* amorphous InGaZnO4 of low density (5.53 g/cm³), O atom (bonded to 3 Ga; 2.87 Å from the defect) at an O vacancy (charge +2; the missing O was bonded to 1 In, 1 Ga and 1 Zn; nearest metals Zn at 2.4 Å, In at 2.5 Å, Ga at 2.7 Å, Zn at 3.0 Å and In at 3.2 Å): DFT (r2SCAN) (remark: not checked against measurements; a learned potential made the glass; without the cell's charged background, about 0.2 eV higher per unit of positive charge; with the core hole its sign may differ) initial-state O 1s binding-energy shift (relative to its element's mean in the defect-free film) 0.33 eV, initial-state O 1s binding-energy shift (relative to the same atom without the defect) -0.07 eV